Simulation summary

r²SCAN gives KCaMoS$_3$ (potassium calcium molybdenum sulfide) (#12) a net moment of 0.00 μB/atom. HSEsol gives ZnInGaSe$_4$ (zinc indium gallium selenide) (#82) a net moment of 0.00 μB/atom. r2SCAN+rVV10 gives K2F5 (C2/m) a net moment of 0.14 μB/atom. GGA-PBE predicts that Li5GdBi3 (R-3m) has a net moment of 0.77 μB/atom. r2SCAN+rVV10 predicts that RbCaCl3 (P4/mmm) has a net moment of 0.00 μB/atom. r²SCAN predicts that LiMg$_2$AlF$_8$ (lithium magnesium aluminum fluoride) (#149) has a net moment of 0.00 μB/atom. r²SCAN predicts that TiWP2 (P63/mmc) has a net moment of 0.00 μB/atom. GGA-PBE gives monoclinic Ga$_2$S$_3$ a net moment of 0.00 μB/atom. r2SCAN+D3 predicts that AgCu$_2$TaTe$_4$ (silver copper tantalum telluride) (#111) has a net moment of 0.00 μB/atom. r²SCAN gives MgMnNi4 (F-43m, no. 216) a net moment of 1.01 μB/atom. r²SCAN predicts that RbNiO$_2$ (rubidium nickel oxide) (#122) has a net moment of 0.00 μB/atom. r2SCAN+rVV10 gives NaAlSe$_2$ (sodium aluminum selenide) (#140) a net moment of 0.00 μB/atom. r²SCAN predicts that TiSnO$_4$ (titanium tin oxide) (#13) has a net moment of 0.00 μB/atom. r2SCAN+U predicts that CrVO$_3$ (chromium vanadium oxide) (#148) has a net moment of 0.00 μB/atom. r2SCAN+rVV10 gives Bi1 Br1 O2 Pb1 (#129) a net moment of 0.01 μB/atom. r2SCAN+D4 gives AlAsO3 (Pnma) a net moment of 0.00 μB/atom. r²SCAN predicts that ZrMn$_2$P$_2$ (zirconium manganese phosphide) (#139) has a net moment of 0.00 μB/atom. r²SCAN gives UMo$_2$N$_6$ (uranium molybdenum nitride) (#38) a net moment of 0.00 μB/atom. r²SCAN gives Sr2HgS3 (Cmcm) a net moment of 0.00 μB/atom. r2SCAN+rVV10 gives BaHfSe$_3$ (barium hafnium selenide) (#36) a net moment of 0.00 μB/atom. r²SCAN gives MnRhIrSi (manganese rhodium iridium silicide) (#216) a net moment of 1.25 μB/atom. GGA-PBE predicts that RbNbCl$_3$ (rubidium niobium chloride) (#194) has a net moment of 0.00 μB/atom. r²SCAN predicts that ScAu$_2$Ga intermetallic (#225) has a net moment of 0.00 μB/atom. r²SCAN gives LaPdSn2 (Cmcm) a net moment of 0.00 μB/atom.